First-principles data

Crystal  Case  Method  Remark  Result
Ir(CH₂CHCH₂)₃* → Ir(CH₂CHCH₂)₂(CH₂CHCH)* + H* on Ir(211) already carrying 7.7 × 10¹⁴ CO/cm²  slab area 1.82 × 10⁻¹⁴ cm² per cell  harmonic transition-state theory on optB88-vdW//rev-vdW-DF2  the same calculation in rev-vdW-DF2 missed its lab check on clean surfaces' barriers; any barrier to entering the layer is left out; may be too fast, as any rise to the separated fragments isn't counted  log10 γ (reaction probability per gas-phase collision with the surface, no blocking by the layer, 300 °C) 0.0
dissociation of adsorbed RuCl4 into adsorbed RuCl3 and Cl on B-precovered Ru(0001) (23.6 B atoms per nm²)  1.02 nm² cell  harmonic transition-state theory on RPBE//rev-vdW-DF2  the layer has a lower arrangement that the search missed; the barrier may be far too high, as the path may not begin at the reactant's lowest pose; the layer rearranges into a higher form than its reference, and a lower one may exist; the search may have missed a lower arrangement of the layer; may be too fast, as any rise to the separated fragments isn't counted  common logarithm of the reaction probability per molecule striking the surface from the gas at 300 °C 0.0
dissociation of adsorbed N₂H₄ into 2 adsorbed NH₂ on Mo(110) at an I precoverage of 6.2 nm⁻²  slab area 1.12 × 10⁻¹⁴ cm² per cell  harmonic transition-state theory on RPBE//rev-vdW-DF2  any barrier to entering the layer is left out; only an estimate, as no saddle converged  log10 γ (reaction probability per gas-phase collision with the surface, no blocking by the layer, 300 °C) -10.5
formation of 2 NH₂* from N₂H₄* on Rh(211) at a precoverage of 9.4 NH nm⁻²  slab area 1.07 × 10⁻¹⁴ cm² per cell  harmonic transition-state theory on rev-vdW-DF2  this method missed its lab check on clean surfaces' barriers; the barrier may be too high, as the path starts above the reactants' lowest state; the layer rearranges into a higher form than its reference, and a lower one may exist; any barrier to entering the layer is left out  log10 γ (reaction probability per gas-phase collision with the surface, no blocking by the layer, 300 °C) -4.9
the reaction Ni(tmeda)Cl2* → NiCl2* + tmeda* on Ni/Si-terminated NiSi(111) precovered with 7.8 Ni per nm²  1.54 nm² cell, tmeda: tetramethylethylenediamine  harmonic transition-state theory on rev-vdW-DF2  this method missed its lab check on clean surfaces' barriers; the path may rise further; only an estimate, as no saddle converged; may be too fast, as any rise to the separated fragments isn't counted  common logarithm of the reaction probability per molecule striking the surface from the gas at 300 °C 0.0
the reaction Cu(dmap)2* → Cu(CH3N(CH3)CH2C(CH3)O)(dmap)* + H* on Al-terminated θ-CuAl2(001) precovered with 2.7 C2H5 per nm²  1.83 nm² cell, dmap: 1-dimethylamino-2-propoxide  harmonic transition-state theory on optB88-vdW//rev-vdW-DF2  the same calculation in rev-vdW-DF2 missed its lab check on clean surfaces' barriers; may be too fast, as any rise to the separated fragments isn't counted; further bonds break past the saddle  log10 γ (reaction probability per gas-phase collision with the surface, no blocking by the layer, 300 °C) 0.0